First-principles data

- tetragonal titanium trialuminide (No. 139): HSE density of states within about 0.4 eV of the Fermi level 0.285 states/eV per atom
- tetragonal Hf₄NiSi (No. 97), gold replacing nickel, 1 in 4: BEEF-vdW (remark: doubtful: the average over energy may be far from the value at the Fermi level itself, and can even change the other way) density of states within about 0.4 eV of the Fermi level 1.053 states/eV per atom
- tetragonal MoSi₇C₈ (No. 119), gallium replacing silicon (site 2 of 2), 1 in 14: HSE density of states within about 0.4 eV of the Fermi level 0.073 states/eV per atom, spin polarisation near the Fermi level 99.98 %, net spin moment of the cell 3 μB, largest spin moment on one atom 0.928 μB
- orthorhombic dicobalt silicide (No. 62): DFT-LDA density of states within about 0.4 eV of the Fermi level 1.060 states/eV per atom, spin polarisation near the Fermi level -5.10 %, largest spin moment on one atom 0.237 μB
- hexagonal CaPd₄Al₆ (No. 187), neutral vacancy on the aluminum sublattice (11-fold site), 33-atom cell: HSE density of states within about 0.4 eV of the Fermi level 0.315 states/eV per atom
- orthorhombic Fe₂CoPtB₂ (No. 42), neutral cobalt-on-platinum antisite defect, 36-atom cell: GGA-PBEsol density of states within about 0.4 eV of the Fermi level 0.828 states/eV per atom, spin polarisation near the Fermi level -39.19 %, net spin moment of the cell 32.43 μB, largest spin moment on one atom 2.148 μB
- hexagonal hafnium(IV) telluride (No. 186), neutral tellurium self-interstitial, 24-atom cell: HISS density of states within about 0.4 eV of the Fermi level 0.294 states/eV per atom
- tetragonal La₂SbTe₃ (No. 129), neutral antimony-on-tellurium antisite defect (site 2 of 3), 24-atom cell: GGA-PBEsol density of states within about 0.4 eV of the Fermi level 0.330 states/eV per atom
- trigonal Ge₂BiInTe₅ (No. 156): rVV10 density of states within about 0.4 eV of the Fermi level 0.336 states/eV per atom
- trigonal Mo₂V₂S₃Te₅ (No. 156), neutral vacancy on the molybdenum sublattice (site 1 of 2), 36-atom cell: SOGGA density of states within about 0.4 eV of the Fermi level 0.572 states/eV per atom, spin polarisation near the Fermi level -11.70 %, net spin moment of the cell 4.887 μB, largest spin moment on one atom 0.884 μB
- tetragonal MnCoSi₂ (No. 123), neutral cobalt-on-manganese antisite defect, 32-atom cell: SOGGA density of states within about 0.4 eV of the Fermi level 0.454 states/eV per atom
- tetragonal TiMoGa (No. 107): SG4 density of states within about 0.4 eV of the Fermi level 0.926 states/eV per atom